formula  system  method  remark  result
7-layer stack of BN in Ab Bc Ca Ab Bc Ca Ab stacking  stacking sequence read from the bottom up, capital letters denote anions  r²SCAN+rVV10  not checked against measurements  difference in mean electrostatic potential at the atomic sites (layer 5 minus layer 4, counted from the bottom) 124.9 mV; net electron transfer from layer 4 to the overlying layer 5 -3.24 ×10¹² cm⁻²; difference in mean electrostatic potential at the atomic sites (layer 6 minus layer 5, counted from the bottom) 122.1 mV; net electron transfer from layer 5 to the overlying layer 6 -3.21 ×10¹² cm⁻²; difference in mean electrostatic potential at the atomic sites (layer 7 minus layer 6, counted from the bottom) 93.6 mV; net electron transfer from layer 6 to the overlying layer 7 -2.95 ×10¹² cm⁻²
5-layer stack of MoS2 in AbA CaC AbA BcB CbC stacking  stacking sequence read from the bottom up, capital letters denote anions  r²SCAN+rVV10  not checked against measurements  difference in mean electrostatic potential at the atomic sites (layer 5 minus layer 4, counted from the bottom) -8.7 mV; net electron transfer from layer 4 to the overlying layer 5 0.05 ×10¹² cm⁻²
5-layer stack of WS2 in AbA BaB AcA CaC AcA stacking  stacking sequence read from the bottom up, capital letters denote anions  r²SCAN+rVV10  not checked against measurements  difference in mean electrostatic potential at the atomic sites (layer 5 minus layer 4, counted from the bottom) -7.0 mV; net electron transfer from layer 4 to the overlying layer 5 0.07 ×10¹² cm⁻²
5-layer stack of GaS in AbbA CaaC AbbA CaaC AbbA stacking  stacking sequence read from the bottom up, capital letters denote anions  r²SCAN+rVV10  not checked against measurements  difference in mean electrostatic potential at the atomic sites (layer 5 minus layer 4, counted from the bottom) -16.9 mV; net electron transfer from layer 4 to the overlying layer 5 0.54 ×10¹² cm⁻²
5-layer stack of WSe2 in AbA BcB CbC BaB AbA stacking  stacking sequence read from the bottom up, capital letters denote anions  r²SCAN+rVV10  not checked against measurements  difference in mean electrostatic potential at the atomic sites (layer 5 minus layer 4, counted from the bottom) -7.9 mV; net electron transfer from layer 4 to the overlying layer 5 0.08 ×10¹² cm⁻²
6-layer stack of InSe in AbbA BccB CaaC AbbA BccB CaaC stacking  stacking sequence read from the bottom up, capital letters denote anions  r²SCAN+rVV10  not checked against measurements  difference in mean electrostatic potential at the atomic sites (layer 5 minus layer 4, counted from the bottom) -1.0 mV; net electron transfer from layer 4 to the overlying layer 5 0.29 ×10¹² cm⁻²; difference in mean electrostatic potential at the atomic sites (layer 6 minus layer 5, counted from the bottom) -14.6 mV; net electron transfer from layer 5 to the overlying layer 6 0.41 ×10¹² cm⁻²
5-layer stack of H-MoTe2 in AbA BcB CaC AbA BcB stacking  stacking sequence read from the bottom up, capital letters denote anions  r²SCAN+rVV10  not checked against measurements  difference in mean electrostatic potential at the atomic sites (layer 5 minus layer 4, counted from the bottom) -57.8 mV; net electron transfer from layer 4 to the overlying layer 5 1.65 ×10¹² cm⁻²